First-principles data

Calculations on triclinic Co-Ni-Cu compound Co$_2$NiCu$_4$ [P1, #1] (on the lattice of Co2PtCu4) with r²SCAN yield a net moment of 0.60 μB per atom.
Calculations on Sr2Ca2SiGe [Imma] (+3% biaxial strain in the (001) plane, other dimensions held) with r²SCAN yield a hole mass (harmonic mean over directions) of 0.549 m_e, an energy relative to the unstrained cell of 11.23 meV/atom and a mean in-plane stress, positive in tension of 1.874 GPa.
Calculations on rhombohedral In$_3$Al$_4$P$_4$Sb$_3$ [R3m, #160] with LDA (remark: doubtful: it includes the strain energy of another functional's geometry) yield an energy of formation of -0.20 eV per atom.
With PBEsol+SOC, we obtain for AlB2-type plutonium diboride (+1% uniaxial strain along [0001]) (remark: not the ground state) a net moment of 1.03 μB per atom.